{"formula": "YPb3", "sg": "Pm-3m, #221", "xc": "r2SCAN, from the optical spectrum", "Drude plasma frequency [eV]": 6.99}
{"formula": "Cu3S2", "sg": "Pn-3m, #224", "xc": "r2SCAN, from the optical spectrum", "Drude plasma frequency [eV]": 3.89}
{"formula": "YCoC", "sg": "P42/mmc, #131", "xc": "r2SCAN+rVV10, from the optical spectrum", "Drude plasma frequency [eV]": 2.33}
{"formula": "Pd9In2Sn", "sg": "P4/mmm, #123", "xc": "r2SCAN, from the optical spectrum", "Drude plasma frequency [eV]": 4.37}
{"formula": "2H-niobium ditelluride", "xc": "r2SCAN+rVV10, from the optical spectrum", "Drude plasma frequency [eV]": 1.53}
{"formula": "Li15Mg6Cu15Sb4", "sg": "R-3m", "case": "wavelength: 555, thickness: 10", "xc": "PBEsol, from the optical spectrum", "Drude plasma frequency [eV]": 3.45}
{"formula": "Hf3ZrPb2C2", "sg": "P3m1", "xc": "r2SCAN, from the optical spectrum", "Drude plasma frequency [eV]": 5.12}
{"formula": "niobium trisulfide", "sg": "P21/m, #11", "xc": "r2SCAN, from the optical spectrum", "Drude plasma frequency [eV]": 4.92}
{"formula": "YSb2Te", "sg": "Cmcm, #63", "xc": "r2SCAN, from the optical spectrum", "Drude plasma frequency [eV]": 4.08}
{"formula": "Mg2AuAl3", "sg": "P63/mmc", "case": "wavelength: 300, thickness: 10", "xc": "PBEsol, from the optical spectrum", "Drude plasma frequency [eV]": 5.13}
{"formula": "LiCdZn", "sg": "P3m1, #156", "xc": "r2SCAN, from the optical spectrum", "Drude plasma frequency [eV]": 7.33}
{"formula": "zirconium diphosphide", "sg": "Pnma, #62", "xc": "r2SCAN, from the optical spectrum", "Drude plasma frequency [eV]": 2.25}
{"formula": "NaCu4Sb2", "sg": "R-3m, #166", "xc": "r2SCAN, from the optical spectrum", "Drude plasma frequency [eV]": 4.42}
{"formula": "TlPbTe2F2", "sg": "P4mm", "xc": "r2SCAN+rVV10, from the optical spectrum", "Drude plasma frequency [eV]": 5.67}
{"formula": "AuGa4", "sg": "Im-3m, #229", "xc": "r2SCAN, from the optical spectrum", "Drude plasma frequency [eV]": 8.47}
{"formula": "LiCaAl", "sg": "Pnma, #62", "xc": "r2SCAN, from the optical spectrum", "Drude plasma frequency [eV]": 2.30}